crystal & symmetry & functional & E$_{f}$ [eV per atom] \\
\hline
PtNiAl2 & Pm-3m & DFT (PBEsol) & -0.82 \\